Relaxed structures from a DFT study of interstitial O near the interface of SiO2 on Si(001) (model 2)

They can include metastable forms and reference structures, such as a clean host or a free molecule. Learned potentials proposed many of the starting structures, and made any amorphous part.

A periodic cell (H12O169Si334, charge -1, net moment 1 μB), relaxed in HSE06:
515
Lattice="12.1738 12.1738 0 -12.1738 12.1738 0 0.0833 -0.0539 29.9199" pbc="T T T"
H -0.087 8.144 0.062
H -0.043 20.328 0.097
Si -3.133 6.937 0.234
Si -3.1 19.114 0.256
Si 7.015 10.748 0.517
O 7.887 7.989 0.637
Si -5.138 10.739 0.552
Si 4.101 5.232 0.674
O -4.345 7.918 0.697
Si 4.107 17.434 0.688
Si -11.252 12.569 0.836
Si 0.94 12.579 0.834
O -3.585 5.567 0.962
Si -2.123 3.01 1.097
O 3.85 6.774 1.085
Si -1.035 7.745 1.111
Si -2.144 15.193 1.103
O -3.63 17.829 1.081
O 3.923 18.985 1.098
Si -1.01 19.919 1.129
Si 0.015 4.103 1.219
O -10.135 11.424 1.178
O 2.043 11.423 1.176
H -8.65 13.378 1.213
H 3.52 13.405 1.178
Si 4.91 13.928 1.237
Si 0.001 16.27 1.227
Si -1.26 11.644 1.284
Si 10.904 11.627 1.28
Si -7.265 13.914 1.26
Si 7.324 8.854 1.925
O 2.982 9.089 1.911
O 2.986 21.27 1.918
Si -4.863 8.843 1.963
Si -6.013 12.214 2.233
Si 6.152 12.217 2.208
Si 1.123 2.337 2.299
Si -3.439 4.582 2.26
Si 1.125 14.512 2.302
Si -3.449 16.76 2.292
Si 3.539 7.639 2.427
Si -7.44 15.923 2.386
Si 4.74 15.93 2.378
Si 3.552 19.827 2.443
Si -0.132 6.063 2.481
Si -1.181 9.651 2.483
Si -9.66 10.561 2.479
Si 2.516 10.554 2.473
Si -2.254 13.331 2.498
Si 9.921 13.32 2.488
Si -0.125 18.229 2.493
Si -1.175 21.821 2.493
Si -6.581 8.007 3.537
Si 5.598 7.993 3.499
Si -3.141 9.186 3.636
Si 9.028 9.18 3.627
Si -7.812 11.491 3.629
Si 4.363 11.489 3.617
Si 7.928 12.828 3.637
Si -5.447 16.424 3.569
Si 6.735 16.439 3.552
Si 2.95 2.997 3.686
Si 1.789 6.67 3.716
Si -4.238 12.827 3.655
Si 2.956 15.175 3.681
Si 1.798 18.84 3.717
Si -1.902 5.453 3.842
Si 0.637 10.212 3.842
Si 0.638 22.392 3.849
Si -0.531 1.813 3.878
Si -0.524 13.984 3.885
Si -1.892 17.613 3.861
Si -6.042 6.121 4.909
Si 6.128 6.121 4.903
Si -7.235 9.715 5.038
Si 4.945 9.703 5.013
Si -3.68 10.988 5.033
Si 8.492 10.988 5.019
Si -8.497 13.333 4.981
Si 3.679 13.331 4.973
Si -4.868 14.636 5.014
Si 7.307 14.641 4.997
Si 2.387 4.829 5.056
Si -2.536 7.348 5.056
Si 0.049 12.1 5.133
Si 2.395 17.002 5.06
Si -2.539 19.519 5.054
Si 0.046 24.281 5.135
Si -1.203 3.649 5.169
Si 1.221 8.42 5.18
Si -1.192 15.815 5.185
Si 1.223 20.594 5.179
Si 4.288 5.474 6.31
Si 4.293 17.646 6.315
Si -4.317 6.699 6.414
Si -0.674 7.882 6.441
Si -9.071 9.087 6.414
Si 3.109 9.087 6.403
Si -5.468 10.357 6.419
Si 6.704 10.353 6.405
Si -1.835 11.534 6.411
Si 10.334 11.534 6.405
Si -10.28 12.733 6.421
Si 1.897 12.731 6.417
Si -6.691 13.994 6.363
Si 5.485 13.996 6.352
Si -3.061 15.198 6.439
Si 9.11 15.2 6.431
Si -4.322 18.871 6.411
Si -0.675 20.054 6.438
Si 0.617 4.265 6.494
Si 0.627 16.436 6.501
Si 3.68 7.265 7.745
Si -6.08 12.18 7.749
Si 6.094 12.179 7.737
Si -7.292 15.83 7.718
Si 4.884 15.825 7.718
Si 3.681 19.437 7.749
Si 1.252 2.393 7.774
Si -3.672 4.866 7.768
Si -0.032 6.084 7.822
Si -4.894 8.525 7.774
Si 7.278 8.525 7.769
Si -1.234 9.723 7.786
Si -9.693 10.915 7.777
Si 2.486 10.914 7.771
Si -2.433 13.359 7.769
Si 9.738 13.361 7.763
Si 1.258 14.562 7.776
Si -3.673 17.042 7.768
Si -0.031 18.258 7.822
Si -1.237 21.897 7.781
Si -0.589 1.772 9.115
Si 3.069 3.034 9.116
Si 1.834 6.712 9.12
Si -6.709 7.911 9.134
Si 5.464 7.912 9.131
Si -3.064 9.115 9.127
Si 9.107 9.114 9.123
Si 0.625 10.328 9.112
Si -7.884 11.565 9.123
Si 4.293 11.567 9.118
Si -4.251 12.752 9.114
Si 7.92 12.751 9.108
Si -0.585 13.945 9.118
Si 3.073 15.204 9.118
Si -5.486 16.418 9.125
Si 6.689 16.417 9.125
Si 1.834 18.884 9.122
Si 0.62 22.501 9.113
Si -1.855 5.456 9.156
Si -1.855 17.63 9.155
Si -1.228 3.592 10.458
Si 2.443 4.871 10.452
Si -6.073 6.093 10.473
Si 6.1 6.095 10.472
Si -2.447 7.312 10.489
Si 1.228 8.532 10.504
Si -7.304 9.751 10.488
Si 4.87 9.753 10.485
Si -3.646 10.941 10.49
Si 8.526 10.941 10.485
Si 0.024 12.127 10.507
Si -8.505 13.373 10.489
Si 3.671 13.371 10.491
Si -4.884 14.558 10.462
Si 7.289 14.556 10.461
Si -1.227 15.767 10.458
Si 2.444 17.042 10.452
Si -2.448 19.486 10.487
Si 1.227 20.705 10.504
Si 0.021 24.302 10.505
Si 0.602 4.247 11.778
Si 4.275 5.48 11.809
Si -4.263 6.726 11.848
Si -0.627 7.937 11.848
Si -5.479 10.364 11.835
Si 6.694 10.366 11.834
Si -3.054 15.128 11.805
Si 9.119 15.127 11.804
Si 0.602 16.419 11.779
Si 4.275 17.651 11.81
Si -4.263 18.899 11.848
Si -0.629 20.109 11.847
Si -9.13 9.183 11.861
Si 3.045 9.186 11.861
Si -1.807 11.497 11.866
Si 10.364 11.496 11.862
Si -10.314 12.735 11.866
Si 1.861 12.735 11.87
Si -6.687 13.959 11.86
Si 5.488 13.958 11.863
Si 1.248 2.438 13.124
Si -3.67 4.817 13.078
Si -0.05 6.066 13.117
Si 3.69 7.335 13.13
Si 1.249 14.612 13.127
Si -3.671 16.989 13.079
Si -0.05 18.238 13.117
Si 3.69 19.505 13.129
Si -4.823 8.599 13.209
Si 7.35 8.6 13.207
Si -2.46 13.304 13.2
Si 9.711 13.301 13.198
Si -7.268 15.827 13.161
Si 4.905 15.827 13.165
Si -1.19 9.719 13.318
Si -9.742 10.942 13.339
Si 2.432 10.942 13.343
Si -6.141 12.12 13.255
Si 6.033 12.121 13.259
Si -1.192 21.892 13.313
Si -0.575 1.786 14.43
Si -1.9 5.416 14.448
Si 1.801 6.739 14.361
Si -0.574 13.965 14.437
Si -1.9 17.589 14.448
Si 1.802 18.908 14.361
Si 3.083 3.035 14.477
Si -6.656 7.959 14.497
Si 5.518 7.962 14.498
Si 3.081 15.21 14.483
Si -5.431 16.431 14.513
Si 6.746 16.433 14.513
Si -4.301 12.683 14.581
Si 7.873 12.683 14.585
Si -3.039 9.163 14.69
Si 9.133 9.165 14.688
Si -7.908 11.496 14.741
Si 4.265 11.498 14.746
Si 0.603 10.346 14.761
Si 0.602 22.518 14.754
Si 2.548 4.981 15.662
Si 2.543 17.154 15.671
Si -1.201 3.588 15.756
Si -5.815 6.2 15.789
Si -2.77 7.107 15.845
Si -4.777 14.603 15.833
Si 7.401 14.607 15.834
Si -1.2 15.766 15.765
Si -5.817 18.374 15.788
Si -2.773 19.281 15.839
Si -8.511 13.458 15.942
Si 3.66 13.461 15.948
Si -0.021 0.143 15.999
Si 1.161 8.343 15.959
Si -0.021 12.322 16.007
Si 1.16 20.516 15.952
Si -7.315 9.564 16.105
Si 4.861 9.566 16.107
Si -3.686 10.983 16.141
Si 8.486 10.98 16.145
O -4.302 6.65 16.406
O -4.303 18.823 16.402
Si 0.617 4.475 16.916
Si 0.611 16.661 16.934
Si 4.228 6.034 16.993
Si 4.23 18.208 16.995
Si -0.688 7.276 17.105
Si -0.694 19.462 17.096
Si -2.073 12.446 17.227
Si 10.107 12.441 17.226
Si -6.616 14.159 17.179
Si 5.562 14.163 17.176
Si -2.829 14.768 17.162
Si 9.353 14.766 17.163
Si 3.211 8.215 17.276
Si -10.382 13.094 17.326
Si 1.789 13.109 17.34
Si 3.207 20.386 17.272
Si -5.43 9.97 17.529
Si 6.744 9.967 17.538
O -0.056 5.839 17.553
O -0.061 18.029 17.564
O -6.851 15.52 18.034
O 5.326 15.52 18.039
H -10.011 11.969 18.218
H 2.163 11.983 18.23
O -6.19 13.024 18.249
O 6.002 13.026 18.236
Si 1.469 3.012 18.49
O -0.837 8.045 18.516
Si 1.468 15.204 18.513
O -0.85 20.264 18.488
O -3.044 3.359 18.619
O -3.065 15.533 18.614
Si 4.28 4.411 18.665
Si 4.289 16.588 18.671
O 2.992 8.498 18.881
O 2.979 20.659 18.879
O 2.906 3.611 18.99
Si -6.166 11.61 19.015
Si 6.017 11.62 19.016
O 2.912 15.797 19.002
O -2.206 10.155 19.14
O 9.922 10.169 19.163
Si -4.883 8.414 19.336
Si 7.287 8.406 19.347
O -3.334 7.868 19.41
Si -1.67 11.658 19.385
Si 10.498 11.661 19.39
O -3.336 20.034 19.404
O 6.255 7.146 19.484
O -5.917 7.152 19.47
Si -1.91 8.633 19.542
Si -1.923 20.819 19.534
O -7.644 11.355 19.632
O 4.537 11.384 19.634
O 0.503 2.961 19.786
O -0.103 11.732 19.833
O 0.518 15.169 19.82
O -0.109 23.873 19.844
O 4.881 4.952 20.058
O 4.906 17.125 20.063
O -5.113 11.694 20.243
O 7.074 11.718 20.239
Si -3.276 15.373 20.218
Si 8.916 15.391 20.223
Si 2.944 8.32 20.495
O -4.273 14.136 20.484
O 7.904 14.172 20.506
Si 2.929 20.476 20.491
Si 5.393 6.369 20.64
H -5.102 9.228 20.551
H 7.077 9.23 20.556
O -2.532 12.215 20.637
O 9.649 12.259 20.63
Si 5.401 18.552 20.629
O -9.844 12.189 20.798
O 2.332 12.202 20.804
O -1.84 2.893 20.915
O -3.898 4.519 20.948
O 1.45 7.9 20.946
O -1.851 15.038 20.89
O 1.443 20.038 20.949
O 4.081 7.265 20.981
O -1.188 8.636 20.973
Si -8.526 11.252 20.978
Si 3.658 11.273 20.983
Si -4.052 12.629 21.014
Si 8.126 12.656 21.018
O -3.933 16.652 20.955
O 4.083 19.436 20.978
O -1.179 20.823 20.951
Si -0.262 2.768 21.186
O -8.954 9.718 21.189
O 3.241 9.736 21.188
Si -11.421 12.109 21.168
Si 0.755 12.124 21.165
Si -0.278 14.949 21.2
O 0.184 1.325 21.748
Si 0.038 7.907 21.74
Si 0.021 20.069 21.73
O 0.186 13.509 21.759
O -0.491 18.547 21.84
O -5.819 6.031 21.898
O -0.442 6.375 21.856
O -5.838 18.166 21.899
O -7.637 11.681 22.244
O 4.543 11.715 22.246
O 0.119 3.853 22.296
Si -4.788 4.827 22.282
O 0.61 10.988 22.27
O 0.05 16.031 22.329
Si -4.83 16.947 22.294
O 0.63 23.165 22.294
H -4.235 12.504 22.46
H 7.945 12.522 22.462
O -5.626 15.594 22.719
O 6.61 15.651 22.733
Si -0.13 5.278 22.986
Si -0.21 17.468 22.996
O 0.132 8.651 23.182
O 0.121 20.815 23.168
O -3.862 5.258 23.544
Si 0.048 10.227 23.561
O 4.942 13.831 23.644
O -3.897 17.318 23.552
Si 0.036 22.386 23.562
O 1.214 5.743 23.721
O -7.193 13.73 23.732
O 1.135 17.949 23.728
O -1.471 10.738 23.802
O 10.705 10.749 23.797
Si -7.565 12.172 23.778
Si 4.588 12.262 23.764
O -1.31 5.288 24.075
Si -6.082 14.839 24.081
Si 6.104 14.858 24.052
O -1.371 17.502 24.095
O 3.138 11.993 24.428
O -9.01 11.911 24.453
Si -2.73 4.807 24.623
O -6.44 11.39 24.618
O 8.167 10.693 24.709
O 5.734 11.61 24.664
Si -2.773 16.975 24.664
O -2.636 3.197 24.751
O -3.955 10.607 24.824
O 0.972 10.552 24.848
O -4.842 14.07 24.808
O 7.316 14.077 24.799
O -2.599 15.358 24.788
O 5.772 6.321 24.903
O 6.042 9.074 24.883
O 0.974 22.666 24.856
O -5.861 8.876 24.983
Si -2.44 11.094 25.047
Si 9.683 11.102 25.006
O 3.217 17.426 25.031
O 5.597 18.534 24.966
O -4.239 19.963 25.034
O 3.305 5.35 25.095
O -6.752 15.912 25.059
O 5.465 15.938 25.055
Si 1.717 5.403 25.206
O -2.531 12.71 25.217
O 9.642 12.728 25.2
Si 1.632 17.592 25.205
Si 6.679 10.468 25.3
Si -5.447 10.385 25.372
Si -3.349 14.096 25.446
Si 8.812 14.098 25.431
Si 4.841 5.182 25.506
Si -9.792 10.973 25.501
Si 2.401 11.013 25.479
Si 4.725 17.28 25.499
O 1.115 3.936 25.596
O 0.966 16.171 25.644
Si 6.376 7.639 25.717
O 3.304 9.738 25.823
Si -6.148 7.598 25.906
O -8.873 9.703 25.901
O -3 5.482 26.074
O -3.05 17.603 26.125
O 1.196 6.575 26.197
O -1.826 10.199 26.244
O 10.267 10.222 26.228
O 1.252 18.815 26.198
O 2.918 14.659 26.528
O 4.962 7.882 26.706
O 0.461 1.565 26.845
Si 1.413 2.901 26.809
O -4.828 7.24 26.762
O -9.256 14.514 26.752
Si 1.389 15.099 26.785
O -7.351 7.892 26.94
O 6.731 10.627 26.944
O -10.05 11.733 26.895
O 2.152 11.781 26.879
O 0.459 13.752 26.862
O -5.529 10.542 27
O -3.441 14.348 27.035
O 8.741 14.382 27.02
O 4.846 5.145 27.123
O 7.191 7.076 27.099
Si 3.852 8.914 27.124
O 4.726 17.317 27.115
H 3.626 14.773 27.167
H -8.488 14.921 27.164
Si -3.919 6.018 27.292
Si -8.467 8.987 27.301
Si -3.918 18.114 27.401
O -0.083 8.537 27.522
O -0.181 20.698 27.495
Si 1.15 7.435 27.567
Si -1.003 9.885 27.588
Si 1.054 19.62 27.587
Si -1.08 22.068 27.56
Si -11.282 12.402 27.684
Si 0.922 12.417 27.69
O 2.536 8.223 27.803
O 7.29 16.971 27.769
O -0.152 11.231 27.885
O -4.772 16.814 27.925
O 2.396 20.47 27.94
O -0.192 23.394 27.853
O 1.095 3.747 28.136
O -6.765 15.07 28.128
O 5.408 15.072 28.091
O 4.48 9.977 28.215
O 1.199 15.872 28.174
Si -6.35 16.652 28.191
Si 5.755 16.661 28.153
O -7.765 10.018 28.346
Si 5.841 10.847 28.297
O -6.725 12.438 28.308
O 5.447 12.441 28.295
Si -6.364 10.851 28.38
O -3.053 6.574 28.549
O -2.876 12.318 28.531
O 9.305 12.344 28.537
Si 8.853 13.893 28.539
Si -3.331 13.873 28.553
O -2.946 18.641 28.61
O 0.884 18.46 28.726
O 0.973 6.324 28.759
O -2.134 9.785 28.774
O -2.179 21.97 28.768
Si 5.833 13.82 29.044
Si -6.346 13.819 29.066
O -10.919 12.893 29.189
O 1.294 12.913 29.192
Si 1.311 4.817 29.301
O -4.749 13.917 29.317
O 7.426 13.959 29.288
Si 1.292 16.986 29.314
O -2.352 2.674 29.414
O -2.353 14.819 29.425
Si -2.763 11.08 29.598
Si 9.385 11.092 29.597
O -6.686 17.272 29.642
O 5.466 17.279 29.608
O 2.868 4.696 29.781
O 2.843 16.957 29.823
